Task: estimate the MS-PBEl result for the Fe<sub>P</sub><sup>×</sup> defect in orthorhombic ScFe<sub>2</sub>CP (No. 63) (30-atom supercell).
Answer: density of states within about 0.4 eV of the Fermi energy 0.557 states/eV per atom

Task: estimate the r²SCAN result for the Vac<sub>Si</sub><sup>×</sup> defect (site 3 of 5) in monoclinic W<sub>4</sub>MoGe<sub>5</sub>Si<sub>5</sub> (No. 8) (30-atom supercell).
Answer: density of states within about 0.4 eV of the Fermi energy 0.324 states/eV per atom

Q: What does r²SCAN give for monoclinic GdPtAl<sub>4</sub>Ge<sub>2</sub> (No. 12)?
A: The density of states within about 0.4 eV of the Fermi energy is 0.190 states/eV per atom, the spin polarization near E<sub>F</sub> is 8.53 % and the largest on-site spin moment is 7.093 Bohr magnetons.

Task: estimate the r²SCAN-L result for rhombohedral Ca<sub>2</sub>Pt<sub>3</sub>Sn (No. 166).
Answer: density of states within about 0.4 eV of the Fermi energy 0.436 states/eV per atom

Q: What does GGA-PBEsol give for trigonal Ir<sub>2</sub>Cu<sub>3</sub>Al<sub>3</sub> (No. 156)?
A: The density of states within about 0.4 eV of the Fermi energy is 0.371 states/eV per atom.

Task: estimate the r²SCAN result for the Vac<sub>Sr</sub><sup>×</sup> defect in tetragonal SrAgAl<sub>6</sub> (No. 123) (32-atom supercell).
Answer: density of states within about 0.4 eV of the Fermi energy 0.270 states/eV per atom

Q: What does HSE give for the Vac<sub>S</sub><sup>×</sup> defect (site 2 of 5) in monoclinic W<sub>2</sub>Sn<sub>2</sub>S<sub>7</sub>Se (No. 8) (36-atom supercell)?
A: The density of states within about 0.4 eV of the Fermi energy is 0.201 states/eV per atom.

Q: What does HSE give for a neutral Cu vacancy in MnPdCu4 (F-43m) (24-atom cell)?
A: The density of states within about 0.4 eV of the Fermi energy is 0.275 states/eV per atom, the spin polarization near E<sub>F</sub> is -9.83 %, the net spin magnetic moment per cell is 18.57 Bohr magnetons and the largest on-site spin moment is 4.541 Bohr magnetons.

Task: estimate the HSE12s result for the Vac<sub>As</sub><sup>×</sup> defect (site 1 of 3) in monoclinic Y<sub>6</sub>PAs<sub>5</sub> (No. 12) (36-atom supercell).
Answer: density of states within about 0.4 eV of the Fermi energy 0.154 states/eV per atom

Task: estimate the r²SCAN result for P substituting for As in Hf2Ni9As (P4/mmm) (1 in 4).
Answer: density of states within about 0.4 eV of the Fermi energy 0.440 states/eV per atom

Q: What does HSE give for Pd2Si (Fm-3m)?
A: The density of states within about 0.4 eV of the Fermi energy is 0.393 states/eV per atom.

Q: What does BLYP give for trigonal Cu<sub>2</sub>Al<sub>3</sub> (No. 164)?
A: The density of states within about 0.4 eV of the Fermi energy is 0.271 states/eV per atom.